First-principles data

formula & space group & method & result \\
\hline
Al₄Au₃PdY₂ & #115 & DFT (r2SCAN) & Y 4d partial density of states at the Fermi level per eV per Y atom 0.86; Pd 4d partial density of states at the Fermi level per eV per Pd atom 0.25; Au 5d partial density of states at the Fermi level per eV per Au atom 0.097; Al 3p partial density of states at the Fermi level per eV per Al atom 0.40 \\
CsCl-type lithium auride & #221 & DFT (r2SCAN) & Au 5d partial density of states at the Fermi level per eV per Au atom 0.043 \\
Sc₄AsTe₂S & #10 & DFT (r2SCAN) & Sc 3d partial density of states at the Fermi level per eV per Sc atom 0.81; As 4s partial density of states at the Fermi level per eV per As atom 0.005; As 4p partial density of states at the Fermi level per eV per As atom 0.049; Te 5s partial density of states at the Fermi level per eV per Te atom 0.005; Te 5p partial density of states at the Fermi level per eV per Te atom 0.079; S 3p partial density of states at the Fermi level per eV per S atom 0.031 \\
Pt3RhTe8 & C2/m & r2SCAN+rVV10 & Pt 5d partial density of states at the Fermi level per eV per Pt atom 0.088; Rh 4d partial density of states at the Fermi level per eV per Rh atom 0.12; Te 5s partial density of states at the Fermi level per eV per Te atom 0.011; Te 5p partial density of states at the Fermi level per eV per Te atom 0.20 \\
ZnBaAs₂ & #63 & r2SCAN+rVV10 & Ba 5d partial density of states at the Fermi level per eV per Ba atom 0.099; Zn 3d partial density of states at the Fermi level per eV per Zn atom 0.011; As 4s partial density of states at the Fermi level per eV per As atom 0.026; As 4p partial density of states at the Fermi level per eV per As atom 0.34 \\
zeta-Ti₄N₃ & - & DFT (r2SCAN) & Ti 3d partial density of states at the Fermi level per eV per Ti atom 0.74; N 2p partial density of states at the Fermi level per eV per N atom 0.098 \\
CoNbB₂ & #62 & DFT (r2SCAN) & Nb 4d partial density of states at the Fermi level per eV per Nb atom 0.51; Co 3d partial density of states at the Fermi level per eV per Co atom 0.73; B 2p partial density of states at the Fermi level per eV per B atom 0.092 \\
Ta₃S₂ & #39 & DFT (r2SCAN) & Ta 5d partial density of states at the Fermi level per eV per Ta atom 0.10; S 3p partial density of states at the Fermi level per eV per S atom 0.014 \\
Sn₉MgY₂ & #123 & DFT (r2SCAN) & Y 4d partial density of states at the Fermi level per eV per Y atom 0.51; Sn 5s partial density of states at the Fermi level per eV per Sn atom 0.080; Sn 5p partial density of states at the Fermi level per eV per Sn atom 0.34 \\
BiGa₄In₂ & #10 & DFT (r2SCAN) & In 5s partial density of states at the Fermi level per eV per In atom 0.098; In 5p partial density of states at the Fermi level per eV per In atom 0.30; Ga 4s partial density of states at the Fermi level per eV per Ga atom 0.11; Ga 4p partial density of states at the Fermi level per eV per Ga atom 0.26; Bi 6s partial density of states at the Fermi level per eV per Bi atom 0.047; Bi 6p partial density of states at the Fermi level per eV per Bi atom 0.41 \\
La4SiPS2 & P2/m & r2SCAN+rVV10 & La 5d partial density of states at the Fermi level per eV per La atom 0.38; La 4f partial density of states at the Fermi level per eV per La atom 0.056; Si 3p partial density of states at the Fermi level per eV per Si atom 0.16; P 3p partial density of states at the Fermi level per eV per P atom 0.054; S 3p partial density of states at the Fermi level per eV per S atom 0.045 \\
Cu4TeSe5 & Pmmn & DFT (r2SCAN) & Cu 3d partial density of states at the Fermi level per eV per Cu atom 0.44; Te 5s partial density of states at the Fermi level per eV per Te atom 0.011; Te 5p partial density of states at the Fermi level per eV per Te atom 1.06; Se 4p partial density of states at the Fermi level per eV per Se atom 0.65 \\
Sr₂Ge₃ & #63 & DFT (r2SCAN) & Sr 4d partial density of states at the Fermi level per eV per Sr atom 0.34; Ge 4s partial density of states at the Fermi level per eV per Ge atom 0.098; Ge 4p partial density of states at the Fermi level per eV per Ge atom 0.36 \\
CuSc₆Sb₂ & #189 & DFT (r2SCAN) & Sc 3d partial density of states at the Fermi level per eV per Sc atom 0.85; Cu 3d partial density of states at the Fermi level per eV per Cu atom 0.10; Sb 5s partial density of states at the Fermi level per eV per Sb atom 0.007; Sb 5p partial density of states at the Fermi level per eV per Sb atom 0.062 \\
SnAuPtPd & #119 & DFT (r2SCAN) & Pd 4d partial density of states at the Fermi level per eV per Pd atom 0.51; Pt 5d partial density of states at the Fermi level per eV per Pt atom 0.52; Au 5d partial density of states at the Fermi level per eV per Au atom 0.098; Sn 5s partial density of states at the Fermi level per eV per Sn atom 0.11; Sn 5p partial density of states at the Fermi level per eV per Sn atom 0.51 \\
GaCu₂Y₂ & #15 & DFT (r2SCAN) & Y 4d partial density of states at the Fermi level per eV per Y atom 0.71; Cu 3d partial density of states at the Fermi level per eV per Cu atom 0.079; Ga 4s partial density of states at the Fermi level per eV per Ga atom 0.029; Ga 4p partial density of states at the Fermi level per eV per Ga atom 0.35 \\
CrMnPt6 & P-6m2 & DFT (r2SCAN) & Cr 3d partial density of states at the Fermi level per eV per Cr atom 1.32; Mn 3d partial density of states at the Fermi level per eV per Mn atom 0.28; Pt 5d partial density of states at the Fermi level per eV per Pt atom 1.03 \\
AgHf₂N & #63 & DFT (r2SCAN) & Hf 5d partial density of states at the Fermi level per eV per Hf atom 0.44; Ag 4d partial density of states at the Fermi level per eV per Ag atom 0.040; N 2p partial density of states at the Fermi level per eV per N atom 0.049 \\
SbTeSe₃ & #11 & r2SCAN+rVV10 & Sb 5s partial density of states at the Fermi level per eV per Sb atom 0.14; Sb 5p partial density of states at the Fermi level per eV per Sb atom 0.11; Te 5s partial density of states at the Fermi level per eV per Te atom 0.008; Te 5p partial density of states at the Fermi level per eV per Te atom 0.66; Se 4p partial density of states at the Fermi level per eV per Se atom 0.32 \\
Ni₄Mg₈Ca & #139 & DFT (r2SCAN) & Ca 3d partial density of states at the Fermi level per eV per Ca atom 0.67; Ni 3d partial density of states at the Fermi level per eV per Ni atom 0.44 \\
In₅Zn₃ & #2 & DFT (r2SCAN) & Zn 3d partial density of states at the Fermi level per eV per Zn atom 0.008; In 5s partial density of states at the Fermi level per eV per In atom 0.098; In 5p partial density of states at the Fermi level per eV per In atom 0.36 \\
PtPd₆Mn & #225 & DFT (r2SCAN) & Mn 3d partial density of states at the Fermi level per eV per Mn atom 0.083; Pd 4d partial density of states at the Fermi level per eV per Pd atom 0.99; Pt 5d partial density of states at the Fermi level per eV per Pt atom 1.16 \\
Au₃PtZr₄ & #8 & DFT (r2SCAN) & Zr 4d partial density of states at the Fermi level per eV per Zr atom 1.05; Pt 5d partial density of states at the Fermi level per eV per Pt atom 0.17; Au 5d partial density of states at the Fermi level per eV per Au atom 0.12 \\
La₂CaTe₃ & #71 & r2SCAN+rVV10 & Ca 3d partial density of states at the Fermi level per eV per Ca atom 0.22; La 5d partial density of states at the Fermi level per eV per La atom 1.01; La 4f partial density of states at the Fermi level per eV per La atom 0.19; Te 5s partial density of states at the Fermi level per eV per Te atom 0.003; Te 5p partial density of states at the Fermi level per eV per Te atom 0.062 \\
palladium ditelluride & #12 & r2SCAN+rVV10 & Pd 4d partial density of states at the Fermi level per eV per Pd atom 0.35; Te 5s partial density of states at the Fermi level per eV per Te atom 0.036; Te 5p partial density of states at the Fermi level per eV per Te atom 0.47 \\
AlV₄MgC₂ & #187 & DFT (r2SCAN) & V 3d partial density of states at the Fermi level per eV per V atom 1.07; Al 3p partial density of states at the Fermi level per eV per Al atom 0.11; C 2p partial density of states at the Fermi level per eV per C atom 0.044 \\
Ag₂CuLa₂ & #38 & DFT (r2SCAN) & La 5d partial density of states at the Fermi level per eV per La atom 1.03; La 4f partial density of states at the Fermi level per eV per La atom 0.12; Cu 3d partial density of states at the Fermi level per eV per Cu atom 0.061; Ag 4d partial density of states at the Fermi level per eV per Ag atom 0.045 \\
Ca2MgNi4Ge3 & P-4m2 & DFT (r2SCAN) & Ca 3d partial density of states at the Fermi level per eV per Ca atom 0.40; Ni 3d partial density of states at the Fermi level per eV per Ni atom 0.67; Ge 4s partial density of states at the Fermi level per eV per Ge atom 0.040; Ge 4p partial density of states at the Fermi level per eV per Ge atom 0.59 \\
CuMn5S8 & F-43m & DFT (r2SCAN) & Cu 3d partial density of states at the Fermi level per eV per Cu atom 0.25; Mn 3d partial density of states at the Fermi level per eV per Mn atom 0.43; S 3p partial density of states at the Fermi level per eV per S atom 0.39 \\
Sc2AgSn & P4/mmm & DFT (r2SCAN) & Sc 3d partial density of states at the Fermi level per eV per Sc atom 1.00; Ag 4d partial density of states at the Fermi level per eV per Ag atom 0.068; Sn 5s partial density of states at the Fermi level per eV per Sn atom 0.007; Sn 5p partial density of states at the Fermi level per eV per Sn atom 0.22 \\
GaTi₄CN₂ & #194 & DFT (r2SCAN) & Ti 3d partial density of states at the Fermi level per eV per Ti atom 0.85; Ga 4s partial density of states at the Fermi level per eV per Ga atom 0.007; Ga 4p partial density of states at the Fermi level per eV per Ga atom 0.084; C 2p partial density of states at the Fermi level per eV per C atom 0.20; N 2p partial density of states at the Fermi level per eV per N atom 0.090 \\
La5Mg2Sn & I4/mmm & DFT (r2SCAN) & La 5d partial density of states at the Fermi level per eV per La atom 1.22; La 4f partial density of states at the Fermi level per eV per La atom 0.12; Sn 5s partial density of states at the Fermi level per eV per Sn atom 0.009; Sn 5p partial density of states at the Fermi level per eV per Sn atom 0.33 \\